ZnBe2Te3 in Imm2 was studied in r2SCAN+rVV10, where its formation energy from the elements equals -0.5 eV per atom.

MgIrGa in I4mm was studied in r2SCAN, where its formation energy from the elements equals -0.4 eV per atom.

arsenous iodide in Fdd2 was studied in r2SCAN+D4, where its formation energy from the elements equals -0.2 eV per atom. Experiment gives AsI3 (D0_5, trigonal, R-3) a formation enthalpy of -58.2 kJ/mol (298 K).

Within r2SCANh, MgZnGe2P4 in I-4 is found to have a formation energy from the elements of -0.3 eV per atom.

L12 TiCo3 in Pm-3m was studied in PBE, where its formation energy from the elements equals -0.3 eV per atom.

Within r2SCAN, SrCaSi2N4 in P-1 is found to have a formation energy from the elements of -1.4 eV per atom.

Within r2SCAN+U, TlVF3 in P63mc is found to have a formation energy from the elements of -2.5 eV per atom.

BaZnOTe in R3m was studied in HSE06, where its formation energy from the elements equals -1.8 eV per atom.

KCdAs in P63/mmc was studied in r2SCAN+rVV10, where its formation energy from the elements equals -0.5 eV per atom.

Ca2Fe2IrO8 in C2 was studied in r2SCAN, where its formation energy from the elements equals -1.9 eV per atom.

Within r2SCAN, Mg2AlSbSe5 in P3m1 is found to have a formation energy from the elements of -1.0 eV per atom.

CoRuF6 in P312 was studied in PBE, where its formation energy from the elements equals -1.7 eV per atom.

Cs3Na2Ni2F12 in Cm was studied in r2SCAN+U, where its formation energy from the elements equals -2.5 eV per atom.

Na3Ni4(BO3)4 in R3 was studied in r2SCAN+U, where its formation energy from the elements equals -1.9 eV per atom.

Within r2SCAN+D4, chalcopyrite silver selenogallate in I-42d is found to have a formation energy from the elements of -0.5 eV per atom. Experimentally, it has a formation enthalpy of -239.4 kJ/mol (298 K, EMF).

Within r2SCAN+U, Mn2FeVO6 in R3 is found to have a formation energy from the elements of -2.1 eV per atom.